Computed values

| Crystal | System | Functional | Remark | Zinc-67 quadrupolar coupling C_Q [MHz] |
|---|---|---|---|---|
| glassy InGaZnO4 | Zn atom (bonded to 4 O; to 5 O without the defect; 2.29 Å from the defect) at an O vacancy holding one H (charge +1; as H on metal; the missing O was bonded to 1 In, 1 Ga and 2 Zn; nearest metals Zn at 2.1 Å, Ga at 2.1 Å, In at 2.1 Å, Zn at 2.3 Å and Zn at 3.3 Å) | HSE06 on r2SCAN geometries | such values missed their lab check; a learned potential made the glass | 30.2 |